Computed values

hexagonal PtRu5 (P-6m2, #187) (under biaxial strain of +0.75% in the (0001) plane) was studied in r2SCAN, where its volume per atom equals 14 Å³/atom.